DFT results

Formula  System  Method  Remark  Initial-state Bader charge of Hf (no core hole) [e]  Hf Bader charge (core-hole state, incl. hole charge) [e]  Adsorbate Bader electron gain in the core-hole state (overstates charge transfer)
α-cristobalite SiO2(101) with 4.9 F per nm²  Hf atom (bonded to 4 Cl, and to F of the surface) of intact adsorbed HfCl4, coverage 0.61 per nm²  r²SCAN on r²SCAN+rVV10 geometries  -  2.35  2.35  0.05
hydroxylated m-HfO2(-111) slab with 2.3 singly coordinated and 2.3 bridge-bonded OH groups per nm² of surface  Hf atom (in C7H12HfNO; bonded to O, N and 5 C, and to 2 O of the surface) of the adsorbed product of the step O-Hf(C5H5)(NMe2)2* + H2O → O-Hf(C5H5)(NMe2)(OH)* + HNMe2 (earlier: HfCp(NMe2)3 binds at O-H and loses NMe2 as HNMe2), surface coverage 0.76 nm⁻²  r²SCAN on r²SCAN+rVV10 geometries  the product may have lower forms  2.40  2.42  0.38